Computed values

According to r2SCAN+rVV10, Cd3BeSe4 in P-43m, #215 has a minimum beryllium–selenium bond distance d_min of 2.27 angstrom and a minimum cadmium–selenium bond distance d_min of 2.64 angstrom.
At the r2SCAN+U level, LiFeSi2O6 pyroxene in P2_1/c, #14 (at 600 K) shows a median group velocity vg of the heat carriers in the direction of maximum thermal conductivity of 2.8 km/s and a median relaxation time of heat-carrying phonons along the highest-κ direction of 0.80 ps.
According to r2SCAN + SOC, holes in C2H4N8O2Rb2 in P21/c (remark: The holes are so heavy that they may hop rather than move in bands, which the calculation assumes) has a thermopower S with 1e+18 carriers/cm³ at 300 K of 726 μV/K, a thermopower S with 1e+19 carriers/cm³ at 300 K of 528 μV/K, a thermopower S with 1e+20 carriers/cm³ at 300 K of 328 μV/K and a thermopower S with 1e+21 carriers/cm³ at 300 K of 120 μV/K.
According to r²SCAN, MgTeO4 in Cmmm, #65 (at 600 K) has a median phonon MFP for thermal transport of 22 nm, a median phonon group velocity (heat-carrying modes) of 4.0 km/s and a median lifetime of heat-carrying phonons of 5.7 ps.
According to r2SCAN+U, CsCrP2O7 in P21/c (remark: without LO-TO splitting) has a highest optical phonon frequency at Γ of 1257 1/cm.
According to r2SCAN+U, Zn2Fe3RhO8 in R-3m, #166 (at 600 K) has a cubic anharmonic force as a percentage of the harmonic force at classical thermal displacements of 23, a percentage contribution of four-phonon processes to the scattering of heat-carrying phonons of 10 and a Wigner coherence term as a percentage of total κL of 6.
At the r²SCAN level, YAg2F6 in C2/m, #12 (remark: has imaginary modes; without LO-TO splitting) shows a highest optical phonon frequency at Γ of 440 1/cm.
At the r²SCAN level, kesterite Cu2ZnSiSe4 shows an rms thermal displacement of Cu atoms parallel to c at 298 K of 0.126 angstrom, a 298 K rms displacement ⟨u_⊥c²⟩^(1/2) of copper atoms of 0.128 angstrom, an rms thermal displacement of Zn atoms parallel to c at 298 K of 0.111 angstrom, a 298 K rms displacement ⟨u_⊥c²⟩^(1/2) of zinc atoms of 0.113 angstrom, an rms thermal displacement of Si atoms parallel to c at 298 K of 0.087 angstrom and a 298 K rms displacement ⟨u_⊥c²⟩^(1/2) of silicon atoms of 0.089 angstrom.
At the r²SCAN level, ZnS2O7 in P-1 shows a root-mean-square displacement of zinc atoms along a at 298 K of 0.093 angstrom, a root mean square displacement (RMSD) of Zn along the crystallographic b axis at 298 K of 0.101 angstrom, an rms thermal displacement of Zn atoms parallel to c at 298 K of 0.099 angstrom, a root-mean-square displacement of sulfur atoms along a at 298 K of 0.089 angstrom, a root mean square displacement (RMSD) of S along the crystallographic b axis at 298 K of 0.094 angstrom and an rms thermal displacement of S atoms parallel to c at 298 K of 0.095 angstrom.
At the HSE06 + SOC level, free carriers (electrons) in Cu2ZrSe3 in C2/m, #12 shows a largest ratio of power factor to scattering time at 300 K of 6.5 ×10¹⁰ W/(m K² s), a largest ratio of power factor to scattering time at 600 K of 17 ×10¹⁰ W/(m K² s) and a largest ratio of power factor to scattering time at 900 K of 24 ×10¹⁰ W/(m K² s).
According to r2SCAN+U, MnF2 in Pa-3, #205 (remark: without LO-TO splitting) has a highest optical phonon frequency at Γ of 414 1/cm. In the lab, MnF2 (rutile, P42/mnm) shows a highest zone-centre phonon of 476 cm⁻¹ (single crystal, 298 K, B2g, highest Raman-active mode; infrared modes not listed, Raman scattering).
At the r²SCAN level, MnCoIrSi in F-43m shows an average on-site force constant of Mn of 231 N/m, an average on-site force constant of Co of 149 N/m, an average on-site force constant of Ir of 234 N/m and an average on-site force constant of Si of 143 N/m.
At the r2SCAN+rVV10 level, CdZnTe2 in P-4m2, #115 shows a √⟨u²⟩ per Cartesian component for Cd at 298 K of 0.141 angstrom, a √⟨u²⟩ per Cartesian component for Zn at 298 K of 0.135 angstrom and a √⟨u²⟩ per Cartesian component for Te at 298 K of 0.118 angstrom.
At the r2SCAN + SOC level, holes in Pb2O3 in R-3 shows a thermopower S with 1e+18 carriers/cm³ at 900 K of 766 μV/K, a thermopower S with 1e+19 carriers/cm³ at 900 K of 568 μV/K, a thermopower S with 1e+20 carriers/cm³ at 900 K of 369 μV/K and a thermopower S with 1e+21 carriers/cm³ at 900 K of 171 μV/K.
At the r2SCAN + SOC level, free carriers (electrons) in Ag4SnP10 in R3m, #160 (remark: The undoped crystal's own electrons and holes change the coefficient by 10 μV/K or more up to 10¹⁹ per cm³ at 300 K, up to 10²⁰ at 600 K and up to 10²⁰ at 900 K, and the second set's often at heavier doping and lower temperature too. Those values, of which some even have their sign reversed, hang on the overlap, and on giving electrons and holes the same relaxation time. r2SCAN can close a real gap. HSE06 gives these bands no gap) shows a thermopower S with 1e+18 carriers/cm³ at 600 K of -1 μV/K, a thermopower S with 1e+19 carriers/cm³ at 600 K of -5 μV/K, a thermopower S with 1e+20 carriers/cm³ at 600 K of -43 μV/K and a thermopower S with 1e+21 carriers/cm³ at 600 K of -47 μV/K.
According to r2SCAN and r2SCAN+rVV10, BaSrMgSb2 in Cmc21 has an ε(0) of 15.